Calculated properties

| formula | case | theory | remark | result |
|---|---|---|---|---|
| cubic Y$_2$O$_3$ | zinc substitutional on yttrium ($\mathrm{Zn_{Y}}$), charge +1, spin 1, on the Y site with 6 O at a mean 2.28 Å, about C2 symmetry, nucleus: O with 3 Y at 2.26 to 2.36 Å, with the most spin, mean of 2 alike | DD-PBE0 on HSE06 geometries | a lower, rearranged state exists | isotropic ¹⁷O hyperfine coupling a -21.4 MHz; axial ¹⁷O hyperfine coupling b (A∥ = a + 2b) -61.9 MHz; quadrupole coupling eQVzz/h of ¹⁷O -15.2 MHz; net spin on the atom (in its Voronoi cell) 0.844 electrons |
| vacancy-compensated Sr-doped Pca2₁ HfO$_2$, Sr on 6.25% of cation sites and vacancies on 3.12% of O sites | (111) film, 0% biaxial strain, Hf$_{30}$Sr$_2$O$_{62}$ SQS cell, homogeneous polarization switching with polar and spacer layers interchanged | r2SCAN+rVV10 | - | mean travel of the anions relative to the cations 0.514 Å; effective charge of an anion over its travel -1.95 e |